Na2SrNpBr8 (P2/m, No. 10) | r²SCAN+U | magnetic moment per atom: 0.00 Bohr magnetons per atom
Sc(NH3)2Br3 (P-1, No. 2) | r²SCAN+rVV10 | CBM effective mass: 4.50 m0
Pd2Ag2Ga7 (C2/m, No. 12) | r2SCAN | B0: 96 GPa
TlBi3O4I2 (Amm2, No. 38) | r²SCAN + SOC | valence-band spin splitting: 14 meV | spin-splitting coefficient αVB: 0.34 eV Å | SOC-induced conduction-band spin splitting: 120 meV | spin-splitting coefficient αCB: 1.3 eV Å
LuThPd2 (Amm2, No. 38) | r2SCAN | real dielectric function ε1(633 nm): -0.72 | optical dielectric constant (imaginary part, 633 nm): 13
Ca2MnPd3As4 (P-4m2, No. 115) | r2SCAN | cell volume per atom: 19.1 Å^3/atom
ScAlGe (Pnma, No. 62) | r2SCAN | Sc 3d PDOS at EF (states/eV/Sc atom): 0.53 | Al 3p PDOS at EF (states/eV/Al atom): 0.14 | Ge 4s PDOS at EF (states/eV/Ge atom): 0.035 | Ge 4p PDOS at EF (states/eV/Ge atom): 0.14
CsCr5Te8 (C2/m, No. 12) | HSE06 | theoretical spin-resolved band gap (one channel): 1.44 eV